Computed values

[DD-r²SCAN + one-dimensional multiphonon theory with HSE06 coupling] monoclinic hafnium oxide (No. 14), B_i defect, total magnetic moment 0 μB for q = -1 and 1 μB for q = -2 (remark: a lower electronic state was found; one charge is never the lowest (negative U); from an extrapolated curve; such values missed their lab check badly, and real capture can be far faster): direct multiphonon electron capture cross-section at 300 K, charge state -1 = 3.7e-17 cm²
[DD-r²SCAN + one-dimensional multiphonon theory with HSE06 coupling] IGZO (InGaZnO4) (No. 10), Hg_Ga defect, ordered cation arrangement, net magnetization 1 μB (q = 0), 0 μB (q = -1) (remark: such values missed their lab check badly, and real capture can be far faster): direct multiphonon electron capture cross-section at 300 K, charge state 0 = 2.9e-21 cm²
[HSE06 + one-dimensional multiphonon theory] 4H-silicon carbide, Co_Si defect, at a hexagonal (h) Si lattice site, total spin moment 3 μB in the 0 charge state and 4 μB in the -1 charge state, a metastable rather than ground state in the 0 charge state (remark: the spin is unsure; from an extrapolated curve; other routes probably dominate; such values missed their lab check badly, and real capture can be far faster): direct non-radiative multiphonon capture cross-section for holes at 300 K, defect initially in charge state -1 = 1.9e-15 cm², direct non-radiative multiphonon capture cross-section for holes at 150 K, defect initially in charge state -1 = 3e-15 cm², direct non-radiative multiphonon capture cross-section for holes at 450 K, defect initially in charge state -1 = 1.9e-15 cm², hole trapping coefficient at 300 K via direct multiphonon emission, trap charge state -1 prior to capture = 1.8e-08 cm³/s, local Arrhenius activation energy of the cross-section for capturing a hole at charge -1, near 300 K = -0.01 eV
[r²SCAN + one-dimensional multiphonon theory with HSE06 coupling] wurtzite gallium nitride, F_N defect, total magnetic moment 1 μB for q = +1 and 0 μB for q = 0 (remark: one charge is never the lowest (negative U); such values missed their lab check badly, and real capture can be far faster): direct non-radiative multiphonon capture cross-section for holes at 300 K, defect initially in charge state 0 = 1.9e-17 cm²
[HSE06 + one-dimensional multiphonon theory] zinc blende GeSi, B_Ge-Va_Si, ordered alloy, total magnetic moment 0 μB for q = +1 and 1 μB for q = 0 (remark: the carrier changes its orbital on the way; such values missed their lab check badly, and real capture can be far faster): direct non-radiative multiphonon capture cross-section for holes at 300 K, defect initially in charge state 0 = 2.6e-14 cm², direct non-radiative multiphonon capture cross-section for holes at 150 K, defect initially in charge state 0 = 5.1e-14 cm², direct non-radiative multiphonon capture cross-section for holes at 450 K, defect initially in charge state 0 = 1.8e-14 cm², hole trapping coefficient at 300 K via direct multiphonon emission, trap charge state 0 prior to capture = 4.5e-07 cm³/s, local Arrhenius activation energy of the cross-section for capturing a hole at charge 0, near 300 K = -0.03 eV
[HISS + one-dimensional multiphonon theory with HSE06 coupling] β-silicon nitride, As_N defect, on N bonded to 3 Si at 1.73 Å on average, magnetization 0 μB per cell at charge +2 and 1 μB per cell at charge +1 (remark: one charge is never the lowest (negative U); from an extrapolated curve; other routes probably dominate; depends on where the coupling is taken; such values missed their lab check badly, and real capture can be far faster): direct multiphonon electron capture cross-section at 300 K, charge state +2 = 5.4e-22 cm²
[r²SCAN + one-dimensional multiphonon theory with HSE06 coupling] diamond cubic silicon (No. 227), Zr_i defect, total magnetic moment 3 μB for q = +1 and 2 μB for q = 0 (remark: the spin is unsure; other routes probably dominate; such values missed their lab check badly, and real capture can be far faster): direct non-radiative multiphonon capture cross-section for holes at 300 K, defect initially in charge state 0 = 1e-24 cm²